First-principles data

Crystal & Space group & Case & Method & Remark & Result \\
\hline
gas-phase reaction InMe2(NiPr2) → InHMe2 + iPrN=CMe2 & - & - & PBE0-D3(BJ) & not checked against measurements & entropy change from reactants to transition state at 298 K and 1 bar, one step -8 J/(mol K) \\
α-Al2O3 & - & defect pair of substitutional C on the O site and substitutional Si on the Al site, ground-state configuration in each charge state & HSE06 & the supercell may bias an open shell's anisotropy; not checked against measurements & lowest principal value of the defect elastic dipole, q = +1, Fermi energy at the valence-band maximum (expansion positive) -2.3 eV; intermediate principal double-force moment of the defect (elastic dipole, positive = expansive), charge +1, Fermi level at the top of the valence band 1.3 eV; maximum eigenvalue of the elastic dipole tensor Pij for q = +1 and EF = E_VBM (positive = expansive) 12.2 eV \\
4H-SiC & - & defect pair of substitutional B on the C site and substitutional Mg on the Si site, 4H polytype, charge 0, spin 1/2, on the hexagonal site of Si and the quasi-cubic site of C, about C1 symmetry, nucleus: C with 3 Si at 1.83 to 1.85 Å and 1 Mg at 2.07 Å, 3.43 Å from the atom with the most spin & r2SCAN on HSE06 geometries & this charge is never the stable one & Voronoi spin population of the atom 0.104 electrons \\
gas-phase dissociative ionization e⁻ + Co(vtms)(CO)2(NO) → Co(vtms)(CO)(NO) + CO⁺ + 2 e⁻ & - & vtms: vinyltrimethylsilane & PBE0-D3(BJ)//ωB97X-D3(BJ) & not checked against measurements & thermodynamic threshold (T = 0 K) 14.99 eV \\
Ta & P42/mnm & interstitial He, another low site, He next to 4 Ta, 1.88 Å from the nearest ideal Ta site & r2SCAN & not checked against measurements & energy relative to the most stable r2SCAN site (He with 4 Ta neighbors) excluding zero-point energy 0.26 eV \\
amorphous oxide with a metal composition of In:Ga:Zn = 4:2:3 & - & O atom (neighbours Ga at 1.88 Å (which has 4 O), Ga at 1.91 Å (4 O), In at 2.19 Å (4 O); 2.44 Å from the defect) at an O vacancy holding one H (charge 0; as H on metal; the missing O was bonded to 3 In; nearest metals In at 2.1 Å, In at 2.2 Å, In at 2.3 Å, Ga at 3.0 Å and Zn at 3.4 Å) & HSE06 on r2SCAN geometries & a learned potential made the glass; it may ionize in a larger cell; this form is never the stable one in HSE06 & site-projected s spin magnetisation (PAW sphere) 0.012 electrons; p-orbital spin population in the atom's PAW sphere 0.050 electrons \\
polar orthorhombic (Pca21) ZrO2 with Zn on 3.12% of the cation sites and compensating vacancies on 1.56% of the O sites & - & (111) film at +2% biaxial strain, one quasi-random Zr31ZnO63 cell, uniform polarization reversal with oxygen crossing the cation planes, through Pbcm & PBEsol & not checked against measurements & polarisation switching barrier 140.3 meV per formula unit; energy of the polarization-reversed state with respect to the starting state, for a fixed dopant arrangement -2.0 meV per formula unit; half the switched polarization along c 70.0 μC cm⁻² \\
surface reaction Al(CH3)3(ad) → Al(CH3)2(ad) + CH3(ad) on Al-terminated Al3Ta(110) after deposition of 17.2 Al atoms/nm² & - & 1.4 nm² surface supercell & harmonic transition-state theory on r2SCAN+rVV10//rev-vdW-DF2 & the same calculation in rev-vdW-DF2 missed its lab check on clean surfaces' barriers; the surface itself rearranges & log₁₀ of the forward rate constant kf (s⁻¹) at 200 °C 9.1; log₁₀ of the forward rate constant kf (s⁻¹) at 300 °C 9.7; log₁₀ of the forward rate constant kf (s⁻¹) at 400 °C 10.1; log10 of the reverse rate coefficient in s⁻¹ per surface site at 300 °C, for unit coverages of the reacting species 10.5; log10 of the reactive sticking coefficient at 300 °C -1.1 \\
PtAl2 & Fm-3m & freestanding (110) thin film (t = 2.92 nm), number of atomic layers N = 14 & r2SCAN & not checked against measurements & excess energy with respect to bulk at 0 K 0.109 eV per atom; excess energy per unit nominal surface area at 0 K 1.49 J/m2 \\
AlN (P63mc) with As on 2.78% of the N sites (1.3×10²¹ cm⁻³) & - & periodic array of neutral dopants, at the undoped r2SCAN lattice, no spin-orbit coupling & r2SCAN & not checked against measurements & cell volume times rms matrix element of the dopant potential between conduction states separated by 0.63 Å⁻¹ and lying 0.80 eV from the band edge 70 eV Å³ \\
hydroxylated m-HfO2(-111) surface with terminal OH, bridging OH and H2O coverages of 2.3, 2.3 and 2.3 nm⁻² & - & surface Hf atom (bonded to 6 O, and to F of the adsorbate; 2.7 Å below the adsorbate-free surface's top heavy atom; one of 2 alike) beside reacted hexafluorobutadiene (split into F (on Hf) and C4F5 (on O)), surface concentration Γ = 0.76 nm⁻² & r2SCAN ΔSCF on r2SCAN+rVV10 geometries & its lab check passed, but had no case like this; its calibration, in a metal, may not carry over; other products may be lower; less sure for a transition metal in a compound & Hf 4f7/2 binding energy (referenced to the vacuum level of the adsorbate-free surface, calibrated to one measured line) 20.96 eV \\
amorphous In-Zn oxide (In:Zn = 2:1) & - & In atom (bonded to 6 O at 2.13 to 2.25 Å), defect-free, quenched sample 8 & LAK on r2SCAN geometries & such values missed their lab check, which had only other elements; a learned potential made the glass; the sign means little, as η is near 1 & ¹¹⁵In quadrupolar coupling constant C_Q 151 MHz \\
wet-etch reaction in which aqueous NH2O⁻ breaks the Si-Si bond of silicon modeled as a SiH2F-SiH3 cluster & - & plus 3 explicit H2O, etchant conc. 1 M, proceeding associatively & B3LYP-D4/C-PCM & this method missed its lab check; rough, as its top isn't a saddle & Gibbs free energy rise ΔG (25 °C, between the two barrier-defining points of ωB97M-V) 64.7 kJ/mol \\
H loss from adsorbed CH3OH to give CH2OH* and H* on Ru(10-15) after preadsorption of 1.8 C5H5 per nm² & - & 1.69 nm² surface supercell & r2SCAN+rVV10//rev-vdW-DF2 & the same calculation in rev-vdW-DF2 missed its lab check on clean surfaces' barriers; the barrier may be too high, as the path starts above the reactants' lowest state & Ea from the adsorbed reactant 0.60 eV; Ea of the reverse step, with the products adsorbed apart as the reference 1.01 eV \\
Se_S in free-standing puckered monolayer GeS & - & - & rev-vdW-DF2 & a lower bound, as the guest's own compounds aren't counted; not checked against measurements & formation energy of the neutral defect (Ge-rich, Se from solid Se) -0.26 eV; formation energy of the neutral defect (S-rich, Se from solid Se) 0.21 eV \\
Hf-O bond scission in HfF3-OSi(OH)3 (Hf silicate cluster model) by aqueous HF in the presence of H3O⁺ & - & 1 M pre-complexed etchant, +3 explicit H2O, new metal-ligand bond forms first & PBE0-D3(BJ)/SMD//B3LYP-D4 & this method missed its lab check; the change with temperature is unreliable; B3LYP-D4 and ωB97M-V disagree, so the saddle may be misplaced; the metal has fewer neighbors than in many solids, so may react far more easily than its film; the metal may hold too few waters; ωB97M-V's barriers on metals are below measured ones; forms with a further bridge, which can be much lower, were left out & log10 of the reaction rate per bond in 1/s from the Eyring equation at 80 °C with the preassociated etchant complex at 1 M 5.8 \\